Task: estimate the MACE-MPA-0 (machine-learned potential) result for V7Co (space group #139) (remark: without LO-TO splitting).
Answer: highest-frequency Γ mode without LO–TO splitting 258 cm⁻¹

Task: estimate the MACE-MPA-0 (machine-learned potential) result for ScCuZnAl (space group #216) (remark: without LO-TO splitting).
Answer: highest-frequency Γ mode without LO–TO splitting 250 cm⁻¹

Q: What does PBEsol give for Ag3In5 (space group Pmmm) (remark: without LO-TO splitting)?
A: The highest-frequency Γ mode without LO–TO splitting is 137 cm⁻¹.

Q: What does PET-OMat-S (machine-learned potential) give for HfSc3Ru6Ni2 (space group #160) (remark: without LO-TO splitting)?
A: The highest-frequency Γ mode without LO–TO splitting is 307 cm⁻¹.

Q: What does PBEsol give for Mn7Co (space group #166) (remark: without LO-TO splitting)?
A: The highest-frequency Γ mode without LO–TO splitting is 285 cm⁻¹.

Task: estimate the PET-OMAD-S (machine-learned potential) result for VW4Ge3 (space group #140) (remark: without LO-TO splitting).
Answer: highest-frequency Γ mode without LO–TO splitting 348 cm⁻¹

Task: estimate the PBEsol result for Mn2Mo (space group #12) (remark: without LO-TO splitting).
Answer: highest-frequency Γ mode without LO–TO splitting 286 cm⁻¹

Q: What does vdW-DF-cx give for CaSnS2 (space group #123) (remark: without LO-TO splitting)?
A: The highest-frequency Γ mode without LO–TO splitting is 224 cm⁻¹.

Q: What does r²SCAN give for CaVMnP2 (space group I-4m2) (remark: doubtful; without LO-TO splitting)?
A: The highest-frequency Γ mode without LO–TO splitting is 359 cm⁻¹.

Task: estimate the PBEsol result for Y2Li2In (space group #127) (remark: without LO-TO splitting).
Answer: highest-frequency Γ mode without LO–TO splitting 416 cm⁻¹

Task: estimate the PBEsol result for ordered In0.2Al0.8N (space group #44) (remark: without LO-TO splitting).
Answer: highest-frequency Γ mode without LO–TO splitting 768 cm⁻¹

Task: estimate the PBEsol result for ordered Sr0.8Ca0.2O (space group #87) (remark: without LO-TO splitting).
Answer: highest-frequency Γ mode without LO–TO splitting 370 cm⁻¹